First-principles data

antiferrodistortive strontium titanate, titanium vacancy defect, net magnetization 1 μB (q = -1), 0 μB (q = -2), metastable geometry for q = -1 by hybrid DFT (HSE06) (remark: one charge is never the lowest (negative U); depends on the cell's size; may include a distortion of the host itself; such barriers missed their lab check, and real ones can be far lower) -> classical capture barrier from the configuration-coordinate curves (electron capture at charge -1) 0.18 eV
α-cristobalite SiO2(101) with 4.9 single silanols per nm², reaction O-GaEt2* + N2O → O-GaEt(OEt)* + N2 (oxidant's insertion; following O-H* + GaEt3 → O-GaEt2* + C2H6; the grafted Ga is bonded to one O and one OH of the surface), 1.63 nm² cell by transition-state theory on HSE06-D3(BJ)//r2SCAN+rVV10 with a ωB97M-V cluster correction (remark: not checked against measurements) -> log10 of the rate of crossing the barrier in s⁻¹ (from the gas at 1 Torr, per free site, 100 °C) -22.5, log10 of the rate of crossing the barrier in s⁻¹ (from the gas at 1 Torr, per free site, 200 °C) -17.0, log10 of the rate of crossing the barrier in s⁻¹ (from the gas at 1 Torr, per free site, 300 °C) -13.4, log10 of the rate of crossing the barrier in s⁻¹ (from the gas at 1 Torr, per free site, 400 °C) -10.8, log10 of the rate constant of crossing the barrier in s⁻¹ (from the adsorbed state, 100 °C) -15.8, log10 of the rate constant of crossing the barrier in s⁻¹ (from the adsorbed state, 200 °C) -9.8
2H-aluminum nitride, germanium atom occupying an aluminum lattice site complexed with hydrogen at an interstitial site, charge 0, Cs symmetry, local vibrational mode: the highest of 3, mainly a stretch of Ge-H by RPBE at r2SCAN's lattice -> harmonic wavenumber 1679 cm-1
clean Ru(0001), band of the symmetric Ru-C stretch of CH2 bonded to C and three Ru (mixed with the skeletal bend at Ru bonded to C and 9 Ru; 2 modes per cell) at the reacting site after the step ZnEt* → Zn* + Et* (earlier: ZnEt2 dissociates at its bond to Et), slab model with a cell area of 1.0 nm² by rev-vdW-DF2 (remark: such values missed their lab check in r2SCAN+rVV10; the product may have lower forms) -> harmonic wavenumber (intensity-weighted mean) 351 cm-1
gas-phase reaction Hf(CH3)2Cp2 + Si(NH2)4 → Hf(CH3)2(NH2)Cp + Si(NH2)3(cyclo[CHCHCHCHCH]), second reactant: a molecular model of an amino group; surface modeled: silicon nitride by r2SCAN-D4//ωB97X-D3(BJ) (remark: not checked against measurements) -> reaction enthalpy at 298 K 131.1 kJ/mol
RhSi (rhodium silicide) (space group Pnma), vacancy-mediated migration of gallium, at a Si lattice site with a paired Si vacancy, cell axes ordered b < a < c, rich limits bounded by the pure elements or by spontaneously forming vacancies, no competing compounds included by DFT (r2SCAN) (remark: this method missed its lab check; diffusion in real samples may be far faster) -> activation energy of diffusion with equilibrium vacancies (Rh-rich) 2.18 eV, activation energy of diffusion with equilibrium vacancies (Si-rich) 3.87 eV
Rh (rhodium) (space group Fm-3m), (111) cleavage through a layer of interstitial H, 15.99 H atoms/nm² (1 per primitive in-plane cell), charge-neutral supercell, cleaved between atomic layers 2.19 Å apart by PBEsol on rescaled r2SCAN geometries (remark: not checked against measurements) -> change in the rigid work of separation per H atom (from the pure crystal's) -0.57 eV, peak traction (in rigid separation, estimated at r2SCAN's peak opening) 29.0 GPa, relative change in the peak traction (from the pure crystal's, estimated at r2SCAN's peak opening) -23.1 %
(La_Hf, V_O) defect pair at the 180° domain wall parallel to (100) in the polar orthorhombic Pca2₁ phase of HfO2, reversed tetragonal distortion with in-register polar layers, q = +1, complex at (0, 0, 0) and (-0.25, -0.25, 0.25) of the nonpolar parent cell, 3-coordinated O site, 51 Å² of wall per defect, wall motion via oxygen crossing the cation plane by r2SCAN on r2SCAN+rVV10 geometries (remark: not checked against measurements) -> barrier for the same area of wall without the defect 0.090 eV
gaseous AlCl2(OMe), name: dichloro(methoxo)aluminium by binary-encounter-Bethe (BEB) theory on G0W0 levels//ωB97X-D3(BJ) (remark: not checked against measurements) -> electron-impact ionization rate coefficient (Maxwellian electrons, kT = 2 eV) 1.9e-16 m³/s, electron-impact ionization rate coefficient (Maxwellian electrons, kT = 3 eV) 2.1e-15 m³/s, electron-impact ionization rate coefficient (Maxwellian electrons, kT = 5 eV) 1.6e-14 m³/s, electron-impact ionization rate coefficient (Maxwellian electrons, kT = 10 eV) 9.1e-14 m³/s
CoSi (cobalt monosilicide) (space group P213), B20 structure, (001)[110] slip system sheared, remaining stresses relaxed by DFT (r2SCAN) -> strain energy (at 1.4% shear strain) 0.8 meV/atom, strain energy (at 3.5% shear strain) 5.3 meV/atom, strain energy (at 7% shear strain) 21.4 meV/atom, strain energy (at 10.5% shear strain) 47.4 meV/atom, strain energy (at 14% shear strain) 82.4 meV/atom, strain energy (at 17.5% shear strain) 124.9 meV/atom
amorphous In-Ga-Zn oxide (In:Ga:Zn = 3:1:1), O atom (of a hydroxyl; neighbours In at 2.27 Å (which has 5 O), In at 2.28 Å (5 O), In at 2.29 Å (6 O); H at 0.967 Å; 0.97 Å from the defect) at interstitial H (charge +1; as a hydroxyl; nearest metals In at 2.5 Å, Ga at 2.6 Å, In at 2.7 Å, In at 2.7 Å and In at 2.7 Å) by r2SCAN ΔSCF (remark: a learned potential made the glass; without the cell's charged background, about 0.2 eV higher per unit of positive charge) -> core-level O 1s binding-energy shift (relative to its element's mean in the defect-free film) 1.82 eV
wurtzite indium nitride, molybdenum atom occupying an indium lattice site, defects of charge +3 at 1 × 10²⁰ cm⁻³, no scattering by free electrons or holes by r2SCAN + T-matrix and Boltzmann transport (remark: this method missed its lab check on dopants that give free carriers; the defect's scattering is probably a little low; the change in the bonds probably reaches beyond the atoms calculated) -> mean phonon-defect scattering rate from the force-constant change alone (0.5 THz) 0.021 ns⁻¹, mean phonon-defect scattering rate from the force-constant change alone (1 THz) 0.37 ns⁻¹, mean phonon-defect scattering rate from the force-constant change alone (1.5 THz) 2.3 ns⁻¹, mean phonon-defect scattering rate from the force-constant change alone (2 THz) 9.2 ns⁻¹, mean phonon-defect scattering rate from the force-constant change alone (3 THz) 66 ns⁻¹, mean phonon-defect scattering rate from the force-constant change alone (4 THz) 85 ns⁻¹
bond scission of adsorbed CCCH2O that gives CH2CC* and O* on iridium (100) by optB88-vdW//rev-vdW-DF2 (remark: not checked against measurements) -> reaction energy (each species adsorbed separately) -0.60 eV
beta-gallium oxide (space group C2/m), silver atom occupying a gallium lattice site, charge -1, spin 1/2, on the Ga site with 6 O at a mean 2.00 Å, about C1 symmetry, nucleus: Ga with 4 O at 1.81 to 1.87 Å, 3.29 Å from the atom with the most spin by hybrid DFT (HSE06) (remark: the isotropic part lacks core polarization) -> isotropic ⁶⁹Ga hyperfine coupling a -12.8 MHz, axial ⁶⁹Ga hyperfine coupling b (A∥ = a + 2b) 1.11 MHz
aqueous oxidation of the Si-P bond of SiH2(OH)-PH2 (a cluster model of phosphorus-doped silicon) by peracetic acid with HF, stepwise oxidation, alternative to the lowest path found, 3 added explicit waters, 1 M preassembled etchant by r2SCAN-D4/SMD//B3LYP-D4 (remark: this method missed its lab check; the vibrations don't confirm a saddle) -> Gibbs energy barrier at 25 °C (largest rise from the reactants or any minimum reached first) 41.3 kJ/mol
splitting of the silicon–hydrogen bond of Si(SiH3)(SnH3)(OH)–H (a cluster mimicking SiGeSn) by the HF2⁻ anion in water, explicit solvation by 3 further H2O, 1 mol dm⁻³ etchant, by an associative mechanism by ωB97M-V/SMD//B3LYP-D4 (remark: this method missed its lab check) -> Gibbs energy of the reactant complex relative to the separated reactants (25 °C) 17.5 kJ/mol, Gibbs energy of the first transition state relative to the separated reactants (Si-F forms, 25 °C) 55.7 kJ/mol, Gibbs energy of the intermediate relative to the separated reactants (adduct, 25 °C) 17.5 kJ/mol, Gibbs energy of the second transition state relative to the separated reactants (Si-H breaks and H transfer, 25 °C) 54.0 kJ/mol, Gibbs energy of the product complex relative to the separated reactants (25 °C) -63.8 kJ/mol
Si(100)-(2×1), with one I on each dimer atom, etch step (*Si)2(*SiI)SiI + Br(g) → (*Si)2SiIBr + *SiI• (Br• breaking the Si-Si dimer bond), 1.18 nm² cell by transition-state theory on r2SCAN+rVV10 (remark: this method missed its lab check on barriers; includes the strain of a crowded layer; semilocal DFT tends to lower or remove radicals' barriers; without the halogen atom's spin-orbit coupling) -> log10 of the rate of crossing the barrier in s⁻¹ (from the gas at 1 Torr, per free site, 250 °C) 0.1, log10 of the rate of crossing the barrier in s⁻¹ (from the gas at 1 Torr, per free site, 600 °C) 1.5
amorphous mixed oxide of indium, gallium and zinc in the atomic proportions 2:1:3, O atom (bonded to 1 In, 1 Ga and 2 Zn; 3.55 Å from the defect) at an O vacancy (charge 0; the missing O was bonded to 1 In and 3 Zn; nearest metals In at 1.4 Å, Zn at 1.9 Å, Zn at 2.0 Å, Zn at 2.2 Å and Zn at 3.2 Å) by HSE06 on r2SCAN geometries (remark: such values missed their lab check; a learned potential made the glass) -> quadrupole coupling C_Q of ¹⁷O 4.73 MHz
amorphous In-Ga-Zn oxide (In:Ga:Zn = 2:1:2), O atom (neighbours Ga at 1.84 Å (which has 4 O), Zn at 1.87 Å (3 O), Zn at 1.91 Å (4 O); 3.33 Å from the defect) at an O vacancy (charge 0; the missing O was bonded to 2 In and 1 Zn; nearest metals In at 1.9 Å, Zn at 2.3 Å, Zn at 2.6 Å, In at 2.7 Å and Zn at 3.2 Å) by DFT (r2SCAN) (remark: not checked against measurements; a learned potential made the glass; it may ionize in a larger cell; with the core hole its sign may differ) -> initial-state O 1s binding-energy shift (relative to its element's mean in the defect-free film) -0.44 eV, initial-state O 1s binding-energy shift (relative to the same atom without the defect) -0.82 eV
tetragonal germanium dioxide, iridium atom occupying a germanium lattice site, charge 0, spin 1/2, about D2h symmetry, nucleus: O with 2 Ge at 1.88 Å and 1 Ir at 1.94 Å, 1.94 Å from the atom with the most spin, mean of 2 alike by hybrid DFT (HSE06) -> isotropic ¹⁷O hyperfine coupling a -6.72 MHz, axial ¹⁷O hyperfine coupling b (A∥ = a + 2b) -14.9 MHz, quadrupole coupling eQVzz/h of ¹⁷O 6.88 MHz, field-gradient asymmetry η 0.27, net spin on the atom (in its Voronoi cell) 0.087 electrons, net s spin on the atom (in its PAW sphere) 0.001 electrons
the gas-phase reaction GaH2(CF3) → GaH2 + CF3 by a collision-limit estimate on ωB97M-V//PBE0-D3(BJ) (remark: not checked against measurements) -> log10 of an upper bound on the high-pressure rate constant in s⁻¹ (200 °C) -16.5
TiN (titanium nitride) (space group Fm-3m), ordered Cl-for-N substitution (1 per 8 N sites), neutral Ti8N7Cl cell of symmetry Fm-3m, in tension along [100], other stresses relaxed by DFT (r2SCAN) -> transverse strain (along [010], at 15% tensile strain) -2.3 %, transverse strain (along [010], at 17.5% tensile strain) -2.6 %, transverse strain (along [010], at 20% tensile strain) -2.8 %, transverse strain (along [010], at 22.5% tensile strain) -3.1 %
adsorbate-free InAs(110), etch step (*As)2(*AsF)InF → the surface without it + InF(g) (InF leaving; once the site has reacted with 1 F2), in-plane supercell area: 1.57 nm2 by r2SCAN+rVV10 (remark: not checked against measurements; a higher saddle may lie on the way; a spin crossing wasn't calculated; it's only for a move to another site; the saddle may be that of another motion) -> overall barrier (largest rise from any state to a later one, desorption included) 2.42 eV
OH/4H-SiC(0001) (1 ML, Si on-top sites), band of the Si-O stretch of OH bonded to Si (the lower in wavenumber of 2 such; 11 modes per cell), slab model with a cell area of 1.0 nm² by r2SCAN+rVV10 (remark: not checked against measurements; an idealized termination) -> infrared intensity (per cell, field normal to the surface) 0.0 km/mol
surface reaction SiHCl3_ad → SiHCl2_ad + Cl_ad on Si-terminated Mo3Si(110) in the presence of 7.4 coadsorbed Br per nm², periodic surface cell of 1.35 square nanometres by harmonic transition-state theory on rev-vdW-DF2 (remark: this method missed its lab check on clean surfaces' barriers; an adsorbed state may be short-lived; the barrier may be too high, as the path starts above the reactants' lowest state; the layer rearranges into a higher form than its reference, and a lower one may exist; a lower path may have been missed) -> log10 of the backward rate constant in s⁻¹ (300 °C, per site at unit coverages) 8.4
a single N adatom on bare anatase TiO2(101) by transition-state theory on PBEsol with r2SCAN+rVV10's prefactor (remark: the same calculation in r2SCAN+rVV10 missed its lab check on barriers) -> rate per path of hopping in the second easiest direction (25 °C) 1.2e-32 s⁻¹, rate per path of hopping in the second easiest direction (100 °C) 1.5e-23 s⁻¹, rate per path of hopping in the second easiest direction (250 °C) 3.6e-13 s⁻¹, rate per path of hopping in the second easiest direction (400 °C) 2.1e-07 s⁻¹
CaSi (calcium monosilicide) (space group Cmcm), random distribution of Ca on the Si sublattice, concentration 12% on the silicon sublattice, 6.2 per 100 sites overall, frozen ions, orientationally averaged by PBEsol + Kubo-Greenwood (remark: the host has few or slow carriers, so it may be off severalfold; many defects may have changed form on relaxing) -> residual resistivity 241 μΩ cm, residual resistivity per defect concentration 39 μΩ cm per % of sites
Nb2N (diniobium nitride) (space group P-31m), additional atom of indium, having replaced one N by kick-out, that N pushed off its site by DFT (r2SCAN) -> Bader charge of In -0.86 e, magnetic moment of In 0 μB, relaxation volume 28.1 Å³, shortest In-Nb distance 2.49 Å, shortest In-N distance 3.06 Å
amorphous Ta2O5 with a surface OH density of 4.7 nm⁻², Al atom (in C4H10Al; bonded to 2 C, and to 2 O of the surface) of the adsorbed product of the step O-H* + AlEt3 → O-AlEt2* + C2H6, adsorbed at an areal density of 0.79/nm² by HSE06 ΔSCF on r2SCAN+rVV10 geometries (remark: its lab check passed, but had no case like this; one small patch, and a learned potential made the glass; the surface is metastable, as it has a lower form; its calibration, in a metal, may not carry over; the product may have lower forms) -> core-level Al 2p3/2 binding energy (from the vacuum level of the adsorbate-free surface, calibrated to one measured line) 76.99 eV
an adlayer of NiCp on Al-terminated Ni2Al3(10-11), 1.21 nm² cell by r2SCAN+rVV10//rev-vdW-DF2 (remark: not checked against measurements; a forced packing, past saturation) -> mean formation energy per adsorbate (5.0 per nm², against Ni(s), CH4(g) and H2(g)) 5.88 eV
rutile tin dioxide, gallium atom occupying a tin lattice site complexed with a niobium atom occupying a tin lattice site, charge +1, spin 1/2, about Cs symmetry, nucleus: Nb with 6 O at 1.86 to 2.09 Å, part of the defect, 4.81 Å from the atom with the most spin by hybrid DFT (HSE06) (remark: transition-metal guests' couplings missed their lab check) -> isotropic ⁹³Nb hyperfine coupling a 0.04 MHz, axial ⁹³Nb hyperfine coupling b (A∥ = a + 2b) 0.16 MHz
α-alumina (space group R-3c), fluorine atom occupying an oxygen lattice site complexed with a hafnium atom occupying an aluminum lattice site, +1 charge state, S = 1/2, symmetry close to C1 by PBEsol on HSE06 geometries -> net spin on all the Al atoms 0.17 electrons, net spin on all the F atoms 0.10 electrons, net spin on all the Hf atoms 0.49 electrons, net spin on all the O atoms 0.24 electrons